First-principles data

With DD-RSH-CAM, we obtain for Y on Zr's site in HfZrO4 (Cmmm) a distance from the Y atom to its nearest neighbour, O (charge +1) of 2.10 Å, a displacement of the Y atom from the lattice site (charge +1) of 0.37 Å, a distance from the Y atom to its nearest neighbour, O (charge 0) of 2.16 Å, a displacement of the Y atom from the lattice site (charge 0) of 0.14 Å, a distance from the Y atom to its nearest neighbour, O (charge -1) of 2.22 Å and a displacement of the Y atom from the lattice site (charge -1) of 0.01 Å.
With r2SCAN, we obtain for a complex of a C dopant on an O site and an In dopant on a Hf site in monoclinic HfO<sub>2</sub> (P2<sub>1</sub>/c, monoclinic) (charge +3, at a 3-fold site of O, C1 symmetry, local vibrational mode: the highest of 3) (remark: the structure may be metastable in r2SCAN) a share of the mode's kinetic energy (on the defect's C) of 0.72, a share of the mode's kinetic energy (on an O 1.40 Å from the defect's C) of 0.17, a share of the mode's kinetic energy (on an O 1.42 Å from the defect's C) of 0.06 and a share of the mode's kinetic energy (on an O 1.45 Å from the defect's C) of 0.03.
Calculations on Co(cyclo[CCHCHCHCH]) adsorbed on Al/Co-terminated CoAl(110) with RPBE//rev-vdW-DF2 (remark: the same calculation in rev-vdW-DF2 missed its lab check) yield a formation energy (against Co(s), CH4(g) and H2(g)) of 7.21 eV.
Calculations on the reaction Ru(dmbd)(CO)2* + H2 → RuH(CO)2(dmbd·H)* (and then RuC8H12O2 leaves to the gas) on a-TiO<sub>2</sub> with 4.1 OH groups per nm² after chemisorption of Ru(DMBD)(CO)<sub>3</sub> as Ru(DMBD)(CO)<sub>2</sub>* with loss of CO (1.46 nm² supercell) with HSE06-D3(BJ)//r²SCAN+rVV10 (remark: not checked against measurements; a lower path may exist; one patch of a glass that a learned potential made; the saddle may be that of another motion) yield an activation barrier (from the adsorbed state) of 1.00 eV and a transition-state energy (relative to the separated reactants) of 0.71 eV.
Calculations on an In atom (with a share of the trapped electrons; neighbours O at 2.09, 2.11, 2.22 and 2.33 Å; nearest metal In at 2.86 Å; 2.14 Å from the defect) at an O vacancy (charge 0; the missing O was bonded to 3 In; nearest metals In at 1.9 Å, In at 2.1 Å, In at 2.4 Å, Ga at 3.3 Å and Ga at 3.6 Å) in low-density amorphous InGaZnO<sub>4</sub> (4.75 g/cm³) with HSE06 on r²SCAN geometries (remark: such values missed their lab check, which had only other elements; a learned potential made the glass; the sign means little, as η is near 1) yield a quadrupole coupling C_Q of ¹¹⁵In of -308 MHz and a field-gradient asymmetry η of 0.99.
With LAK on r²SCAN geometries, we obtain for an O atom (bonded to 3 Ga; 3.80 Å from the defect) at an O vacancy holding one H (charge +1; as H on metal; the missing O was bonded to 3 Ga; nearest metals Ga at 1.7 Å, Ga at 2.5 Å, Ga at 2.6 Å, Ga at 3.6 Å and Ga at 3.6 Å) in glassy Ga<sub>2</sub>O<sub>3</sub> (remark: such values missed their lab check; a learned potential made the glass; includes a lasting rearrangement of the glass) a quadrupole coupling C_Q of ¹⁷O of 3.99 MHz.
Calculations on the product complex of the gas-phase protolysis CoCp(CO)2 + HCl → CoCl(CO)2 + CpH (singlet) with PW6B95-D3(BJ)//ωB97X-D3(BJ) (remark: not checked against measurements) yield an enthalpy at 298 K relative to the separated reactants of 23.0 kJ/mol.
With LC-ωPBE-D3(BJ)/SMD//B3LYP-D4, we obtain for the aqueous cleavage of the Si-H bond of Si(OSiH3)(SiH3)(OH)-H (a cluster model of silicon with oxygen) by water (3 further explicit waters, in pure water, an alternative to the lowest path found, associative path) (remark: this method missed its lab check) a Gibbs energy barrier at 25 °C (largest rise from the reactants or any minimum reached first) of 96.6 kJ/mol.
Calculations on an Ag dopant on a Ge site in zinc-blende Ge<sub>0.5</sub>Si<sub>0.5</sub> (F-43m, cubic) with r²SCAN with HSE06 band edges (remark: unreliable, as a larger cell changes the relaxation energy greatly) yield a relaxation energy (hole capture at charge -1) of 0.14 eV and a mean phonon energy (hole capture at charge -1) of 33 meV.
Calculations on the F-S pair (F on Cu's site and S on Cu's site) in Cu (Fm-3m) (108-site supercell) with PBEsol on rescaled r²SCAN geometries (remark: the same calculation in r2SCAN missed its lab check on indium's pairs in Cu and Ag; the two sharing one site, which wasn't tried, may be lower) yield a binding energy (of the most stable configuration found, positive if they attract) of 0.424 eV.
With r2SCAN, we obtain for the molecular N<sub>2</sub> interstitial defect in amorphous InGaO (In/Ga = 1/2) (charge 0, as an N2 molecule, with N bonded to In at 2.56 Å, and N bonded to no metal) (remark: a learned potential made the glass) a N-N bond length of 1.094 Å, a highest harmonic wavenumber of the defect's atoms, with the host held of 2371 cm-1 and a mean Bader charge of that N of -0.06 e.
Calculations on gaseous Ta(CF3)Cl4 (name: tetrachloro(trifluoromethyl)tantalum) with B2GP-PLYP-D3(BJ)//ωB97X-D3(BJ) (remark: not checked against measurements) yield a vertical ionization energy of 10.92 eV, an adiabatic ionization energy of 9.05 eV, a vertical electron affinity of 2.18 eV, an adiabatic electron affinity of 2.66 eV and an anion vertical detachment energy of 3.09 eV.